Relaxed structures from a DFT study of these cases:
- a 2-atom Mn cluster on α-cristobalite SiO2(101) with 2.4 OSiMe3 and 2.4 OH per nm²
- a single Mn adatom on α-cristobalite SiO2(101) with 2.4 OSiMe3 and 2.4 OH per nm²
- a 3-atom Mn cluster on α-cristobalite SiO2(101) with 2.4 OSiMe3 and 2.4 OH per nm²
- a 4-atom Mn cluster on α-cristobalite SiO2(101) with 2.4 OSiMe3 and 2.4 OH per nm²
- a 5-atom Mn cluster on α-cristobalite SiO2(101) with 2.4 OSiMe3 and 2.4 OH per nm²
- a 6-atom Mn cluster on α-cristobalite SiO2(101) with 2.4 OSiMe3 and 2.4 OH per nm²

They can include metastable forms and reference structures, such as a clean host or a free molecule. Learned potentials proposed many of the starting structures, and made any amorphous part.

A slab (C12H48Mn2O64Si36, net moment 10 μB), relaxed in PBEsol with the first 40 atoms held:
162
Lattice="12.8567 0 0 -2.0524 12.6918 0 0 0 30.6" pbc="T T F"
H 7.08 2.814 2
H 3.353 5.987 2
H -0.375 9.16 2
H 8.755 12.333 2
H 1.73 0.184 2.474
H 10.859 3.357 2.474
H 7.132 6.53 2.474
H 3.405 9.703 2.474
O 5.86 1.102 3.332
O 2.133 4.275 3.332
O 11.262 7.448 3.332
O 7.535 10.621 3.332
Si 6.589 2.542 3.355
Si 2.862 5.715 3.355
Si -0.866 8.888 3.355
Si 8.264 12.061 3.355
Si 2.254 0.294 3.843
O 9.266 0.518 3.774
Si 11.383 3.467 3.843
O 5.539 3.691 3.774
Si 7.656 6.64 3.843
O 1.812 6.864 3.774
Si 3.929 9.813 3.843
O 10.942 10.037 3.774
O 0 2.816 3.898
O 9.129 5.989 3.898
O 5.402 9.162 3.898
O 1.675 12.335 3.898
Si 5.232 0.017 4.345
O 2.383 1.84 4.29
Si 1.505 3.19 4.345
O 11.512 5.013 4.29
Si 10.634 6.363 4.345
O 7.785 8.186 4.29
Si 6.907 9.536 4.345
O 4.058 11.358 4.29
O 7.806 2.577 4.414
O 4.078 5.75 4.414
O 0.351 8.923 4.414
O 9.48 12.096 4.414
Si 9.107 1.721 4.848
O 10.416 2.673 4.882
Si 5.379 4.891 4.858
O 6.688 5.846 4.882
Si 1.652 8.067 4.854
O 2.962 9.02 4.883
Si 10.779 11.235 4.862
O -0.767 12.189 4.882
O 10.677 6.997 5.842
O 5.266 0.612 5.859
O 1.546 3.798 5.857
O 6.935 10.158 5.854
O 8.89 1.118 6.331
O 5.176 4.3 6.352
O 1.436 7.488 6.35
O 10.568 10.644 6.36
O 9.625 5.058 7.245
O 0.551 1.861 7.323
Si 10.266 6.544 7.345
O 5.876 8.239 7.281
Si 4.869 0.203 7.378
Si 1.161 3.361 7.374
Si 6.524 9.722 7.363
O 2.153 11.411 7.352
O 11.135 0.584 7.654
O 7.388 3.76 7.728
O 3.645 6.93 7.711
Si 9.63 1.166 7.771
Si 5.88 4.339 7.815
Si 2.14 7.51 7.81
O -0.107 10.084 7.76
Si -1.621 10.664 7.84
O 9.153 7.555 7.949
O 3.766 1.236 7.958
O 0.027 4.356 7.975
O 5.419 10.734 7.991
O 6.168 0.271 8.34
Si 12.583 0.884 8.326
Si 8.881 4.062 8.292
O 11.558 6.59 8.318
Si 5.12 7.239 8.314
Si 1.37 10.399 8.345
O 9.717 2.676 8.361
O 2.446 3.456 8.354
O 5.955 5.852 8.41
O 2.204 9.013 8.441
O 7.802 9.767 8.353
O -1.526 12.168 8.452
O 8.786 0.24 8.785
O 5.032 3.418 8.834
O 1.293 6.568 8.807
Si 3.668 2.543 8.92
Si -0.073 5.694 8.893
Si 9.014 8.852 8.922
O 10.374 9.74 8.85
Si 5.358 12.082 8.905
O 12.48 1.475 9.839
O 8.898 4.647 9.808
O 5.076 7.828 9.831
O 1.301 11.003 9.88
H 12.126 2.372 9.96
H 8.339 5.416 10.011
H 4.712 8.72 9.963
H 0.727 11.795 10.04
O 3.431 2.074 10.439
O -0.297 5.288 10.439
O 8.739 8.379 10.43
H -0.1 8.343 10.527
O 5.172 11.718 10.466
H 7.757 2.182 10.769
H 11.045 8.025 10.902
H 6.051 1.782 11.1
H 9.975 0.342 11.336
H 3.873 5.037 11.32
C -0.791 7.967 11.304
H 6.824 6.078 11.351
H 6.41 9.915 11.427
C 7.076 1.712 11.497
H 0.937 3.611 11.543
H 2.167 6.743 11.695
Si -0.257 6.261 11.816
Si 5.523 12.639 11.838
H 5.272 4.075 11.861
Si 8.087 8.127 11.947
Si 3.227 2.711 11.978
H 0.912 1.927 12.131
C 4.21 4.294 12.059
H 8.42 5.615 12.051
C 7.59 6.336 12.104
Mn 0.851 10.614 12.111
Mn -1.426 11.794 12.086
H 5.664 8.518 12.233
H -0.738 8.673 12.161
C 6.559 9.158 12.211
C 7.357 12.62 12.188
C 1.4 2.913 12.256
H 7.129 2.31 12.422
H 7.755 11.618 12.403
C 1.472 6.416 12.484
H 10.444 5.361 12.664
H 1.857 5.484 12.921
C 11.475 5.428 13.043
H 3.47 11.795 12.953
H 3.391 0.503 13.062
H 9.621 0.564 13.065
H 4.14 4.759 13.055
H 7.106 6.201 13.086
H 9.789 9.579 13.053
H 4.95 1.372 13.209
C 3.859 1.493 13.232
H 11.829 4.402 13.235
C 9.359 8.576 13.232
H 6.627 9.681 13.177
C 4.538 11.88 13.222
H 1.193 3.263 13.281
H 1.478 7.196 13.266
H 10.193 7.861 13.277
H 4.892 10.865 13.456
H 11.458 5.965 14.006
H 4.607 12.488 14.139
H 3.57 1.825 14.243
H 8.875 8.597 14.222

A slab (C12H48Mn2O64Si36, net moment 10 μB), relaxed in rev-vdW-DF2 with the first 40 atoms held:
162
Lattice="12.8567 0 0 -2.0524 12.6918 0 0 0 30.6" pbc="T T F"
H 7.08 2.814 2
H 3.353 5.987 2
H -0.375 9.16 2
H 8.755 12.333 2
H 1.73 0.184 2.474
H 10.859 3.357 2.474
H 7.132 6.53 2.474
H 3.405 9.703 2.474
O 5.86 1.102 3.332
O 2.133 4.275 3.332
O 11.262 7.448 3.332
O 7.535 10.621 3.332
Si 6.589 2.542 3.355
Si 2.862 5.715 3.355
Si -0.866 8.888 3.355
Si 8.264 12.061 3.355
Si 2.254 0.294 3.843
O 9.266 0.518 3.774
Si 11.383 3.467 3.843
O 5.539 3.691 3.774
Si 7.656 6.64 3.843
O 1.812 6.864 3.774
Si 3.929 9.813 3.843
O 10.942 10.037 3.774
O 0 2.816 3.898
O 9.129 5.989 3.898
O 5.402 9.162 3.898
O 1.675 12.335 3.898
Si 5.232 0.017 4.345
O 2.383 1.84 4.29
Si 1.505 3.19 4.345
O 11.512 5.013 4.29
Si 10.634 6.363 4.345
O 7.785 8.186 4.29
Si 6.907 9.536 4.345
O 4.058 11.358 4.29
O 7.806 2.577 4.414
O 4.078 5.75 4.414
O 0.351 8.923 4.414
O 9.48 12.096 4.414
Si 9.106 1.719 4.852
O 10.419 2.672 4.891
Si 5.377 4.888 4.865
O 6.688 5.847 4.892
Si 1.648 8.064 4.861
O 2.964 9.017 4.893
Si 10.778 11.231 4.873
O -0.764 12.187 4.892
O 10.685 7.008 5.842
O 5.27 0.634 5.852
O 1.563 3.809 5.855
O 6.904 10.156 5.863
O 8.876 1.106 6.33
O 5.17 4.277 6.355
O 1.411 7.479 6.357
O 10.566 10.628 6.37
O 9.597 5.055 7.199
O 0.539 1.842 7.279
Si 10.244 6.543 7.336
O 5.856 8.223 7.306
O 2.151 11.38 7.286
Si 4.846 0.188 7.353
Si 1.146 3.348 7.357
Si 6.488 9.721 7.377
O 11.128 0.548 7.647
O 7.383 3.721 7.749
O 3.622 6.885 7.696
Si 9.628 1.148 7.766
Si 5.87 4.299 7.824
Si 2.12 7.481 7.818
O -0.112 10.051 7.785
O 3.706 1.188 7.933
O -0.003 4.344 7.934
O 9.121 7.557 7.93
Si -1.628 10.646 7.859
O 5.375 10.721 8.027
O 6.125 0.269 8.344
Si 12.583 0.872 8.309
O 9.735 2.667 8.348
Si 8.889 4.053 8.272
O 11.519 6.566 8.34
Si 5.092 7.202 8.319
Si 1.384 10.385 8.317
O 2.414 3.433 8.371
O 5.94 5.817 8.422
O 7.775 9.782 8.362
O 2.206 8.991 8.453
O -1.518 12.16 8.455
O 8.764 0.232 8.773
O 5.012 3.357 8.823
O 1.264 6.547 8.82
Si 3.635 2.495 8.909
Si -0.101 5.659 8.889
Si 8.981 8.846 8.923
O 10.353 9.726 8.868
Si 5.324 12.091 8.919
O 12.478 1.514 9.804
O 8.938 4.679 9.779
O 5.007 7.781 9.843
O 1.355 11.062 9.835
H 12.111 2.41 9.9
H 1.006 11.976 9.909
H 8.381 5.453 9.966
H 4.545 8.624 9.989
O 3.406 1.985 10.424
O -0.307 5.192 10.423
O 8.676 8.339 10.418
H -0.259 8.188 10.523
O 5.142 11.812 10.501
H 7.885 2.281 10.606
H 10.89 7.868 10.875
H 3.494 5.069 11.018
H 6.2 1.944 11.065
H 10.095 0.625 11.212
H 6.669 6.085 11.232
H 6.247 9.822 11.236
C -0.957 7.824 11.296
C 7.246 1.865 11.398
H 5.04 4.325 11.496
H 0.817 3.412 11.555
Si 7.724 0.094 11.787
C 3.982 4.437 11.777
Si -0.44 6.117 11.832
H 7.91 11.647 11.789
Si 3.191 2.746 11.919
Si 7.949 8.108 11.912
C 7.539 12.67 11.945
C 7.377 6.331 12.04
H 8.188 5.591 12.06
H 1.958 6.753 12.05
H -0.906 8.541 12.133
C 6.477 9.234 12.133
Mn 1.312 10.388 12.073
H 0.952 1.754 12.179
H 7.372 2.509 12.284
C 1.359 2.774 12.264
H 10.246 5.038 12.355
H 5.577 8.656 12.393
H 3.944 4.979 12.734
C 1.197 6.312 12.713
H 9.92 0.297 12.948
C 11.193 5.187 12.893
Mn -0.876 11.523 12.897
H 6.818 6.221 12.984
H 6.675 9.938 12.952
H 11.597 4.192 13.135
H 1.595 5.38 13.13
H 9.606 9.516 13.124
H 3.731 12.027 13.15
H 3.724 0.691 13.197
C 4.033 1.748 13.249
H 5.127 1.797 13.194
H 1.158 3.13 13.287
H 10.016 7.792 13.312
C 9.184 8.505 13.258
C 4.806 12.179 13.329
H 1.046 7.02 13.545
H 5.216 11.228 13.691
H 10.985 5.705 13.841
H 6.961 0.228 14.137
H 3.726 2.135 14.235
H 8.662 8.492 14.228

A slab (C12H48Mn2O64Si36, net moment 10 μB), relaxed in PBEsol with the first 40 atoms held:
162
Lattice="12.8567 0 0 -2.0524 12.6918 0 0 0 30.6" pbc="T T F"
H 7.08 2.814 2
H 3.353 5.987 2
H -0.375 9.16 2
H 8.755 12.333 2
H 1.73 0.184 2.474
H 10.859 3.357 2.474
H 7.132 6.53 2.474
H 3.405 9.703 2.474
O 5.86 1.102 3.332
O 2.133 4.275 3.332
O 11.262 7.448 3.332
O 7.535 10.621 3.332
Si 6.589 2.542 3.355
Si 2.862 5.715 3.355
Si -0.866 8.888 3.355
Si 8.264 12.061 3.355
Si 2.254 0.294 3.843
O 9.266 0.518 3.774
Si 11.383 3.467 3.843
O 5.539 3.691 3.774
Si 7.656 6.64 3.843
O 1.812 6.864 3.774
Si 3.929 9.813 3.843
O 10.942 10.037 3.774
O 0 2.816 3.898
O 9.129 5.989 3.898
O 5.402 9.162 3.898
O 1.675 12.335 3.898
Si 5.232 0.017 4.345
O 2.383 1.84 4.29
Si 1.505 3.19 4.345
O 11.512 5.013 4.29
Si 10.634 6.363 4.345
O 7.785 8.186 4.29
Si 6.907 9.536 4.345
O 4.058 11.358 4.29
O 7.806 2.577 4.414
O 4.078 5.75 4.414
O 0.351 8.923 4.414
O 9.48 12.096 4.414
Si 9.106 1.722 4.849
O 10.419 2.671 4.883
Si 5.378 4.891 4.859
O 6.689 5.845 4.881
Si 1.65 8.066 4.851
O 2.962 9.016 4.882
Si 10.781 11.233 4.862
O -0.771 12.195 4.884
O 10.687 6.993 5.843
O 5.263 0.608 5.86
O 1.53 3.804 5.859
O 6.95 10.159 5.852
O 8.887 1.133 6.339
O 1.406 7.474 6.335
O 5.175 4.303 6.355
O 10.592 10.63 6.359
O 5.871 8.231 7.247
O 0.55 1.887 7.346
O 9.658 5.045 7.253
Si 10.28 6.54 7.346
Si 4.858 0.197 7.382
Si 1.169 3.39 7.386
Si 6.519 9.712 7.353
O 2.141 11.412 7.355
O 3.638 6.901 7.625
O 11.118 0.623 7.678
O 7.393 3.79 7.721
Si 9.599 1.179 7.791
Si 5.879 4.353 7.818
Si 2.149 7.519 7.774
O -0.094 10.068 7.827
Si -1.607 10.632 7.844
O 3.772 1.257 7.948
O 9.15 7.539 7.937
O 0.041 4.368 8.027
O 5.411 10.727 7.964
O 6.165 0.268 8.34
Si 12.584 0.88 8.297
Si 8.877 4.083 8.306
O 11.566 6.605 8.327
Si 5.088 7.239 8.269
O 9.678 2.676 8.41
O 2.461 3.473 8.353
O 5.94 5.867 8.412
O 2.256 9.02 8.377
O 7.786 9.743 8.361
Si 1.396 10.408 8.4
O -1.552 12.155 8.441
O 8.777 0.221 8.789
O 5.046 3.425 8.842
O 1.313 6.592 8.799
O 10.358 9.728 8.846
Si 3.681 2.551 8.919
Si -0.055 5.732 8.914
Si 9.003 8.829 8.918
Si 5.344 12.061 8.895
O 8.883 4.692 9.812
O 4.968 7.863 9.768
H 4.542 8.734 9.846
O 12.548 1.391 9.872
O 1.414 11.015 9.895
H 8.455 5.552 9.964
H 12.245 2.294 10.085
O 3.426 2.105 10.444
O 8.738 8.321 10.417
H 0.58 11.253 10.405
O 5.163 11.66 10.446
O -0.266 5.381 10.479
H 0.057 8.512 10.537
H 7.769 2.085 10.784
H 11.203 8.213 10.948
H 6.038 1.74 11.039
H 3.996 5.072 11.239
Mn -1.784 12.238 11.191
C -0.622 8.12 11.312
H 9.912 0.087 11.447
C 7.04 1.643 11.484
H 2.324 6.848 11.509
H 0.972 3.629 11.568
H 6.43 9.895 11.564
H 7.075 5.952 11.748
H 5.371 4.074 11.773
Si -0.097 6.407 11.81
Si 5.424 12.558 11.848
H 5.721 8.314 11.947
Si 3.301 2.777 11.972
C 4.323 4.338 11.991
Si 8.18 8.165 11.986
H 8.805 5.718 12.136
H -0.506 8.785 12.194
C 6.537 9.006 12.201
H 1.012 2.002 12.334
C 1.483 3.005 12.318
C 7.925 6.349 12.33
C 1.678 6.547 12.348
C 7.234 12.509 12.316
H 7.071 2.25 12.405
H 7.567 11.529 12.687
H 2.081 5.622 12.782
H 9.77 9.899 12.818
Mn -0.132 11.173 12.85
H 3.3 11.723 12.832
H 10.653 5.672 12.927
H 4.295 4.831 12.975
H 3.449 0.599 13.15
H 9.482 0.561 13.107
H 1.738 7.342 13.112
C 9.44 8.896 13.149
C 4.355 11.767 13.148
H 5.026 1.432 13.199
C 3.94 1.588 13.248
C 11.725 5.67 13.171
H 10.335 8.265 13.242
H 1.319 3.45 13.312
H 6.42 9.316 13.252
H 4.69 10.736 13.334
H 12.027 4.628 13.364
H 7.661 6.227 13.394
H -0.993 6.24 14.105
H 4.401 12.317 14.102
H 8.997 9.002 14.153
H 3.691 1.972 14.251

A slab (C12H48Mn2O64Si36, net moment 10 μB), relaxed in rev-vdW-DF2 with the first 40 atoms held:
162
Lattice="12.8567 0 0 -2.0524 12.6918 0 0 0 30.6" pbc="T T F"
H 7.08 2.814 2
H 3.353 5.987 2
H -0.375 9.16 2
H 8.755 12.333 2
H 1.73 0.184 2.474
H 10.859 3.357 2.474
H 7.132 6.53 2.474
H 3.405 9.703 2.474
O 5.86 1.102 3.332
O 2.133 4.275 3.332
O 11.262 7.448 3.332
O 7.535 10.621 3.332
Si 6.589 2.542 3.355
Si 2.862 5.715 3.355
Si -0.866 8.888 3.355
Si 8.264 12.061 3.355
Si 2.254 0.294 3.843
O 9.266 0.518 3.774
Si 11.383 3.467 3.843
O 5.539 3.691 3.774
Si 7.656 6.64 3.843
O 1.812 6.864 3.774
Si 3.929 9.813 3.843
O 10.942 10.037 3.774
O 0 2.816 3.898
O 9.129 5.989 3.898
O 5.402 9.162 3.898
O 1.675 12.335 3.898
Si 5.232 0.017 4.345
O 2.383 1.84 4.29
Si 1.505 3.19 4.345
O 11.512 5.013 4.29
Si 10.634 6.363 4.345
O 7.785 8.186 4.29
Si 6.907 9.536 4.345
O 4.058 11.358 4.29
O 7.806 2.577 4.414
O 4.078 5.75 4.414
O 0.351 8.923 4.414
O 9.48 12.096 4.414
Si 9.105 1.719 4.853
O 10.42 2.67 4.893
Si 5.378 4.889 4.864
O 6.689 5.846 4.891
Si 1.649 8.063 4.858
O 2.964 9.016 4.892
Si 10.78 11.23 4.869
O -0.769 12.195 4.894
O 10.678 7.011 5.84
O 5.251 0.629 5.854
O 1.536 3.817 5.857
O 6.935 10.166 5.855
O 8.877 1.111 6.337
O 1.41 7.451 6.339
O 5.178 4.279 6.355
O 10.59 10.602 6.359
O 9.613 5.071 7.242
O 0.492 1.907 7.316
Si 10.242 6.569 7.341
O 5.841 8.24 7.26
O 2.103 11.417 7.322
Si 4.813 0.211 7.367
Si 1.129 3.407 7.377
Si 6.479 9.732 7.356
O 11.106 0.55 7.684
O 3.634 6.852 7.665
Si 9.6 1.155 7.786
O 7.391 3.731 7.754
Si 5.881 4.322 7.823
Si 2.149 7.498 7.784
Si -1.607 10.624 7.849
O 3.706 1.261 7.924
O 9.11 7.583 7.917
O -0.103 10.021 7.856
O -0.005 4.404 7.984
O 5.36 10.752 7.952
O 6.11 0.297 8.341
Si 12.579 0.864 8.283
Si 8.889 4.063 8.298
O 11.52 6.637 8.34
Si 5.096 7.214 8.283
O 9.729 2.671 8.369
O 2.401 3.48 8.38
O 5.972 5.848 8.398
O 2.288 9.016 8.352
O 7.737 9.783 8.381
Si 1.403 10.39 8.383
O -1.505 12.163 8.399
O 8.736 0.242 8.795
O 5.008 3.414 8.836
O 1.278 6.61 8.819
Si 3.632 2.547 8.916
Si -0.097 5.748 8.907
Si 8.961 8.861 8.923
O 10.322 9.762 8.865
Si 5.294 12.086 8.89
O 8.923 4.667 9.813
O 4.999 7.82 9.796
O 12.531 1.386 9.854
H 4.542 8.672 9.909
O 1.456 10.991 9.888
H 8.443 5.495 9.984
H 12.144 2.257 10.062
O 3.398 2.088 10.446
O 8.685 8.335 10.418
H 0.644 11.293 10.373
O 5.101 11.708 10.449
O -0.313 5.37 10.467
H -0.084 8.483 10.54
H 7.721 2.139 10.651
H 5.993 1.839 10.947
H 11.061 8.147 10.893
H 3.749 5.158 11.029
C -0.78 8.092 11.299
Mn 10.868 12.153 11.3
H 9.851 0.166 11.386
C 6.997 1.744 11.381
H 6.333 9.907 11.398
H 0.857 3.558 11.509
H 5.203 4.274 11.539
H 6.834 6.032 11.452
H 2.177 6.899 11.684
C 4.156 4.489 11.802
Si -0.25 6.381 11.822
Si 5.367 12.664 11.818
Si 3.233 2.865 11.927
Si 8.029 8.148 11.951
H 8.443 5.649 12.145
H 5.582 8.476 12.129
C 7.593 6.343 12.189
H -0.722 8.777 12.163
C 6.46 9.136 12.168
H 0.987 1.969 12.327
H 7.056 2.392 12.27
C 1.402 2.991 12.277
C 7.186 12.632 12.275
C 1.489 6.569 12.478
H 10.467 5.477 12.714
H 7.527 11.672 12.683
H 4.154 5.037 12.756
H 3.238 11.869 12.818
H 1.894 5.657 12.93
H 9.451 0.718 13.026
H 9.628 9.746 12.995
Mn -0.157 11.327 12.961
C 11.496 5.57 13.087
H 6.47 9.632 13.15
C 4.286 11.928 13.15
H 7.127 6.229 13.182
C 9.281 8.722 13.218
H 3.574 0.811 13.303
C 3.968 1.842 13.304
H 5.062 1.787 13.272
H 1.219 3.461 13.255
H 11.861 4.557 13.314
H 1.48 7.355 13.251
H 10.161 8.072 13.282
H 4.614 10.908 13.39
H 11.473 6.138 14.029
H 4.318 12.523 14.075
H 8.801 8.74 14.21
H 3.679 2.295 14.267

A slab (C12H48Mn3O64Si36, net moment 15 μB), relaxed in r2SCAN+rVV10 with the first 40 atoms held:
163
Lattice="12.8567 0 0 -2.0524 12.6918 0 0 0 30.6" pbc="T T F"
H 7.08 2.814 2
H 3.353 5.987 2
H -0.375 9.16 2
H 8.755 12.333 2
H 1.73 0.184 2.474
H 10.859 3.357 2.474
H 7.132 6.53 2.474
H 3.405 9.703 2.474
O 5.86 1.102 3.332
O 2.133 4.275 3.332
O 11.262 7.448 3.332
O 7.535 10.621 3.332
Si 6.589 2.542 3.355
Si 2.862 5.715 3.355
Si -0.866 8.888 3.355
Si 8.264 12.061 3.355
Si 2.254 0.294 3.843
O 9.266 0.518 3.774
Si 11.383 3.467 3.843
O 5.539 3.691 3.774
Si 7.656 6.64 3.843
O 1.812 6.864 3.774
Si 3.929 9.813 3.843
O 10.942 10.037 3.774
O 0 2.816 3.898
O 9.129 5.989 3.898
O 5.402 9.162 3.898
O 1.675 12.335 3.898
Si 5.232 0.017 4.345
O 2.383 1.84 4.29
Si 1.505 3.19 4.345
O 11.512 5.013 4.29
Si 10.634 6.363 4.345
O 7.785 8.186 4.29
Si 6.907 9.536 4.345
O 4.058 11.358 4.29
O 7.806 2.577 4.414
O 4.078 5.75 4.414
O 0.351 8.923 4.414
O 9.48 12.096 4.414
Si 9.104 1.723 4.835
Si 5.377 4.892 4.847
Si 1.649 8.069 4.84
O 10.411 2.671 4.866
O 6.682 5.845 4.866
O 2.957 9.016 4.865
Si 10.778 11.235 4.854
O -0.774 12.191 4.865
O 5.28 0.638 5.834
O 10.674 6.999 5.829
O 6.939 10.152 5.845
O 1.518 3.799 5.851
O 8.88 1.122 6.309
O 5.182 4.296 6.334
O 1.435 7.486 6.325
O 10.588 10.641 6.345
O 9.617 5.072 7.233
O 2.122 11.416 7.242
Si 4.84 0.195 7.321
O 0.49 1.896 7.322
Si 10.253 6.557 7.322
O 5.885 8.229 7.264
Si 6.515 9.715 7.341
Si 1.126 3.38 7.364
O 11.098 0.577 7.645
Si 9.602 1.163 7.748
O 7.381 3.771 7.724
O 3.641 6.943 7.671
Si 5.869 4.328 7.797
Si 2.144 7.532 7.772
O -0.105 10.103 7.784
Si -1.615 10.671 7.827
O 3.738 1.23 7.882
O 9.143 7.573 7.901
O 5.403 10.728 7.934
O 0.029 4.39 7.991
O 6.117 0.243 8.304
Si 12.547 0.882 8.299
O 9.69 2.672 8.326
O 2.424 3.443 8.322
Si 8.876 4.066 8.264
O 11.543 6.611 8.285
Si 5.111 7.23 8.276
O 7.779 9.766 8.339
Si 1.393 10.428 8.303
O 5.921 5.838 8.384
O 2.216 9.037 8.367
O -1.551 12.184 8.405
O 8.73 0.244 8.736
Si 3.647 2.523 8.848
O 5.01 3.391 8.785
O 1.288 6.604 8.764
O 10.352 9.752 8.81
Si 5.318 12.068 8.84
Si -0.078 5.749 8.868
Si 9.006 8.86 8.878
O 12.426 1.468 9.808
O 8.905 4.657 9.773
O 5.055 7.831 9.782
O 1.429 11.059 9.797
H 12.055 2.348 9.928
H 4.667 8.701 9.914
H 1.068 11.941 9.932
H 8.424 5.469 9.957
O 3.402 2.005 10.348
O -0.305 5.421 10.425
O 8.734 8.351 10.369
O 5.132 11.693 10.392
H 0.059 8.514 10.478
H 7.694 2.161 10.677
H 11.213 8.227 10.841
H 6.001 1.743 10.953
H 9.908 0.266 11.195
H 3.922 4.948 11.222
C -0.634 8.152 11.243
C 7.004 1.688 11.381
H 0.95 3.651 11.391
H 6.891 6.053 11.439
H 6.416 9.889 11.358
H 2.278 6.785 11.534
Si 5.456 12.624 11.74
H 5.269 3.957 11.78
Si -0.16 6.429 11.755
Si 3.184 2.658 11.867
Si 8.117 8.148 11.894
H 0.837 1.994 11.98
C 4.221 4.203 11.963
C 1.367 2.942 12.107
H 8.51 5.658 12.063
C 7.676 6.356 12.14
H -0.558 8.841 12.088
C 6.566 9.144 12.14
C 7.295 12.628 12.072
H 5.688 8.497 12.154
H 7.017 2.288 12.295
C 1.602 6.504 12.345
H 7.687 11.659 12.386
H 10.566 5.622 12.73
H 1.951 5.565 12.77
H 3.432 11.77 12.833
H 3.308 0.423 12.916
H 9.548 0.662 12.874
H 4.154 4.674 12.947
H 9.708 9.742 12.916
H 4.826 1.297 13.146
C 3.743 1.405 13.119
H 1.158 3.307 13.116
C 11.606 5.674 13.057
H 7.252 6.242 13.142
H 1.683 7.273 13.119
H 10.275 8.088 13.149
C 9.387 8.718 13.128
H 6.62 9.665 13.098
C 4.478 11.87 13.127
H 11.935 4.652 13.263
H 4.845 10.874 13.374
H 11.64 6.231 13.996
H 4.517 12.48 14.033
H 3.413 1.707 14.116
H 8.948 8.715 14.129
Mn 12.125 0.406 14.263
Mn 10.245 2.296 15.056
Mn 7.75 12.29 15.569

A slab (C12H48Mn3O64Si36, net moment 15 μB), relaxed in r2SCAN+rVV10 with the first 40 atoms held:
163
Lattice="12.8567 0 0 -2.0524 12.6918 0 0 0 30.6" pbc="T T F"
H 7.08 2.814 2
H 3.353 5.987 2
H -0.375 9.16 2
H 8.755 12.333 2
H 1.73 0.184 2.474
H 10.859 3.357 2.474
H 7.132 6.53 2.474
H 3.405 9.703 2.474
O 5.86 1.102 3.332
O 2.133 4.275 3.332
O 11.262 7.448 3.332
O 7.535 10.621 3.332
Si 6.589 2.542 3.355
Si 2.862 5.715 3.355
Si -0.866 8.888 3.355
Si 8.264 12.061 3.355
Si 2.254 0.294 3.843
O 9.266 0.518 3.774
Si 11.383 3.467 3.843
O 5.539 3.691 3.774
Si 7.656 6.64 3.843
O 1.812 6.864 3.774
Si 3.929 9.813 3.843
O 10.942 10.037 3.774
O 0 2.816 3.898
O 9.129 5.989 3.898
O 5.402 9.162 3.898
O 1.675 12.335 3.898
Si 5.232 0.017 4.345
O 2.383 1.84 4.29
Si 1.505 3.19 4.345
O 11.512 5.013 4.29
Si 10.634 6.363 4.345
O 7.785 8.186 4.29
Si 6.907 9.536 4.345
O 4.058 11.358 4.29
O 7.806 2.577 4.414
O 4.078 5.75 4.414
O 0.351 8.923 4.414
O 9.48 12.096 4.414
Si 9.104 1.722 4.835
Si 5.377 4.892 4.847
Si 1.649 8.069 4.839
O 10.41 2.671 4.866
O 6.681 5.845 4.866
O 2.957 9.016 4.865
Si 10.778 11.235 4.854
O -0.774 12.191 4.865
O 5.28 0.639 5.834
O 10.674 6.998 5.829
O 6.943 10.151 5.845
O 1.515 3.8 5.852
O 8.881 1.122 6.311
O 5.18 4.296 6.334
O 1.433 7.487 6.325
O 10.588 10.642 6.345
O 9.615 5.075 7.239
O 2.12 11.417 7.238
Si 4.838 0.196 7.32
O 0.484 1.899 7.323
Si 10.253 6.559 7.323
O 5.886 8.23 7.266
Si 6.516 9.716 7.34
Si 1.123 3.382 7.365
O 11.096 0.576 7.651
O 7.379 3.771 7.723
O 3.642 6.946 7.666
Si 9.6 1.163 7.751
Si 5.867 4.328 7.797
Si 2.145 7.534 7.771
O -0.106 10.104 7.784
Si -1.615 10.674 7.827
O 3.736 1.23 7.88
O 9.143 7.579 7.897
O 5.402 10.732 7.925
O 0.028 4.394 7.995
O 6.114 0.242 8.305
Si 12.546 0.884 8.302
O 9.688 2.673 8.327
O 2.422 3.444 8.321
Si 8.873 4.066 8.267
O 11.543 6.616 8.286
Si 5.11 7.231 8.275
O 7.778 9.769 8.341
Si 1.393 10.43 8.302
O 5.919 5.838 8.384
O 2.217 9.039 8.365
O -1.549 12.187 8.403
O 8.726 0.247 8.74
Si 3.644 2.523 8.847
O 5.007 3.391 8.785
O 1.289 6.606 8.763
O 10.352 9.756 8.811
Si 5.316 12.066 8.837
Si -0.079 5.754 8.871
Si 9.005 8.863 8.878
O 12.429 1.467 9.812
O 8.897 4.654 9.776
O 5.05 7.831 9.782
O 1.431 11.063 9.795
H 12.057 2.346 9.934
H 4.664 8.703 9.914
H 1.068 11.944 9.928
H 8.419 5.467 9.962
O 3.398 2.005 10.347
O -0.304 5.436 10.43
O 8.736 8.349 10.368
O 5.127 11.678 10.385
H 0.089 8.533 10.466
H 7.68 2.14 10.7
H 11.243 8.253 10.832
H 5.984 1.723 10.96
H 9.889 0.253 11.233
H 3.94 4.945 11.248
C -0.604 8.175 11.232
C 6.983 1.663 11.395
H 0.958 3.662 11.382
H 6.411 9.873 11.375
H 6.938 6.042 11.505
H 2.304 6.792 11.494
Si -0.134 6.452 11.75
Si 5.433 12.597 11.745
H 5.281 3.933 11.782
Si 3.184 2.653 11.868
Si 8.141 8.159 11.902
H 0.83 2.014 11.993
C 4.237 4.187 11.976
C 1.37 2.958 12.106
H 8.582 5.677 12.075
H 5.702 8.455 12.141
H -0.523 8.866 12.075
C 6.567 9.12 12.147
C 7.267 12.602 12.1
C 7.741 6.362 12.178
H 6.991 2.256 12.315
C 1.636 6.521 12.316
H 7.66 11.634 12.412
H 1.985 5.584 12.745
H 10.599 5.682 12.77
H 3.391 11.743 12.804
H 3.273 0.413 12.906
H 9.505 0.632 12.911
H 9.717 9.803 12.862
H 4.182 4.644 12.967
C 3.72 1.387 13.117
H 1.166 3.34 13.11
C 11.645 5.721 13.077
H 1.732 7.295 13.083
H 10.308 8.166 13.144
C 9.411 8.782 13.11
H 6.599 9.627 13.114
C 4.437 11.823 13.108
H 4.801 1.265 13.152
H 7.352 6.247 13.195
H 11.963 4.697 13.287
H 4.791 10.817 13.33
H 11.705 6.288 14.009
H 4.476 12.408 14.031
H 3.388 1.689 14.114
H 8.98 8.806 14.115
Mn 12.06 0.487 14.31
Mn 10.148 2.389 14.995
Mn 7.678 12.402 15.622
